Calculated properties

formula, symmetry, case, functional, remark, result
(100)-oriented In2BaTe4 surface, I422, t_film = 8.5 Å, r2SCAN, -, electron affinity 3.9 eV
Pt4Hf2Se8Te3S, P1, -, r2SCAN+D3(BJ), doubtful: it includes the strain energy of another functional's geometry, energy of formation -0.7 eV per atom
(100)-oriented K2NiF4-type ZrBa2O4 surface, -, t_film = 6.3 Å, r2SCAN+D3(BJ)-ATM, -, ionization potential 3.7 eV
Au5Ag, Cmmm, -, PBEsol, -, energy of formation 0.0 eV per atom
Ti6Rh7Al16, Fm-3m, "Zr substituting for Ti, 1 in 6", HSE06, -, density of states within about 0.4 eV of the Fermi level 0.388 states/eV per atom
SnCuBa, P-6m2, "neutral Ba vacancy, 24-atom supercell", r2SCAN+SOC, -, density of states within about 0.4 eV of the Fermi level 0.729 states/eV per atom
Zr2S3Se, C2/m, "Te replacing Se, sublattice concentration 1/6", DSH, -, calculated widest gap near the Fermi level 1.399 eV; calculated gap between filled and empty levels 1.399 eV
Cu2FeSnS4, I-42m, "(100) surface, 5.4 Å film", PBEsol, not the ground state, net moment 0.5 μB per atom